Compound, Space group, System, Functional, Remark, Result
InGa2As2Sb, P3m1, +4.5% biaxial strain in the (0001) plane, DFT (PBEsol), doubtful, density of states within about 0.2 eV of the Fermi level 0.048 states/eV per atom
MgZrOs2C4, P4mm, +2% biaxial strain in the (110) plane, PW91, -, density of states within about 0.2 eV of the Fermi level 0.507 states/eV per atom
MoReTe4, P-6m2, -, SCAN, -, density of states within about 0.2 eV of the Fermi level 0.567 states/eV per atom
Ti4ZnPbC2, P-6m2, -, DFT (PBE), "doubtful: the average over energy may be far from the value at the Fermi level itself, and can even change the other way", density of states within about 0.2 eV of the Fermi level 0.489 states/eV per atom
antiperovskite Fe3AlC, -, -, DFT (PBE), -, density of states within about 0.2 eV of the Fermi level 0.900 states/eV per atom; spin polarisation near the Fermi level -62.75 %; largest spin moment on one atom 1.114 μB
Ni3B, R-3c, on the lattice of Ni3C, PW91, doubtful, density of states within about 0.2 eV of the Fermi level 0.466 states/eV per atom
Y3ScCu4, Im-3m, "+1% biaxial strain in the (111) plane, other dimensions held", r2SCAN meta-GGA, -, "density of states within about 0.2 eV of the Fermi level 0.606 states/eV per atom; energy relative to the unstrained cell 2.240 meV/atom; mean in-plane stress, positive in tension 1.759 GPa"
ThAu2, P6/mmm, at 1.5 GPa, r2SCAN meta-GGA, -, density of states within about 0.2 eV of the Fermi level 0.556 states/eV per atom; mean Fermi velocity 5.233 10⁵ m/s
WMoN2, P63/mmc, +0.75% uniaxial strain along [0001], WC, -, density of states within about 0.2 eV of the Fermi level 0.366 states/eV per atom
Ga, Cmce, "-2.4% uniaxial strain along [010], other dimensions held", r2SCAN meta-GGA, -, density of states within about 0.2 eV of the Fermi level 0.202 states/eV per atom
WMoP2As2, Cm, +2% biaxial strain in the (100) plane, rSCAN, -, density of states within about 0.2 eV of the Fermi level 0.182 states/eV per atom
RhSe2, P-3m1, -, optB86b-vdW, -, density of states within about 0.2 eV of the Fermi level 0.602 states/eV per atom; mean Fermi velocity 5.335 10⁵ m/s